Simulation summary

* rutile tin dioxide (No. 136), hydrogen on the oxygen site (H_O): r2SCAN with HSE06 band edges (remark: a further charge may be stable; this method missed its lab check) upper limit of the stable charge-state range 1 e, q_min (lowest stable charge state) 0.00 e
* amorphous indium gallium zinc oxide with an atomic ratio of In:Ga:Zn = 4:2:3, Zn atom (neighbours O at 1.87, 1.89 and 2.09 Å; nearest metal Ga at 2.97 Å; 2.06 Å from the defect) at an O vacancy (charge +1; the missing O was bonded to 1 In, 1 Ga and 2 Zn; nearest metals Ga at 1.7 Å, Zn at 2.1 Å, Zn at 2.2 Å, In at 2.4 Å and Zn at 3.5 Å): r²SCAN (remark: a learned potential made the glass; this form is never the stable one in HSE06) integrated s spin density within the atom's PAW sphere 0.004 electrons, p component of the local spin magnetization in the PAW sphere 0.015 electrons, on-site d spin population (PAW sphere) 0.020 electrons
* amorphous InGaZnO4 with a low mass density of 5.24 g cm⁻³, Zn atom (bonded to 4 O at 1.90 to 2.05 Å), defect-free, melt-quenched sample 1: HSE06 on r2SCAN geometries (remark: such values missed their lab check; a learned potential made the glass) ⁶⁷Zn C_Q 25.8 MHz
* CH3CH2CH* → CH3CH2C* + H* on Ru(10-15): optB88-vdW//rev-vdW-DF2 (remark: not checked against measurements) reaction energy relative to isolated adsorbed species, without coadsorbate interactions -0.50 eV
* amorphous Al2O3 with 7.2 OH per nm², surface Al atom (bonded to 5 O, and to N of the adsorbate; 1.9 Å below the adsorbate-free surface's top heavy atom) beside intact adsorbed pyridine, coverage 0.90 per nm²: r2SCAN ΔSCF on r2SCAN+rVV10 geometries (remark: one small patch, and a learned potential made the glass; the surface is metastable, as it has a lower form; its calibration, in a metal, may not carry over) Al 2p3/2 BE (vs. E_vac of the adsorbate-free surface, one-point calibration to experiment) 79.68 eV
* missing silicon atom near the interface of pseudomorphic Si0.75Ge0.25 on Si(001), 7.6 Å into Si0.75Ge0.25 from interface 1, local environment 1 Ge + 3 Si: HSE06 (remark: one site in one model; one charge is only metastable; this method missed its lab check) vertical transition level relative to the valence band maximum of Si0.75Ge0.25, q = +1 → 0 0.06 eV, relaxation energy after the vertical transition from charge +1 to 0 0.20 eV, mass-weighted structural difference between the equilibrium geometries in charge states +1 and 0 4.8 amu^½ Å
* the Cu adatom on fcc Cu(331), ideal cut: r²SCAN (remark: not checked against measurements) Vineyard attempt frequency across [-110] 55 THz, magnitude of the imaginary mode frequency at the saddle point for the hop across [-110] 1.8 THz
* Mo (Im-3m), free-standing 0.62 nm diameter [100] nanowire, 6 atoms per repeat, 300 K, current along the wire: RPBE on rescaled r2SCAN geometries (remark: not checked against measurements; very sensitive to the Fermi level) ballistic conductance G with a rigid -0.2 eV shift of the Fermi level 6.43 G₀, ballistic conductance G with a rigid -0.1 eV shift of the Fermi level 6.67 G₀, ballistic conductance G with a rigid +0.1 eV shift of the Fermi level 2.88 G₀, ballistic conductance G with a rigid +0.2 eV shift of the Fermi level 4.06 G₀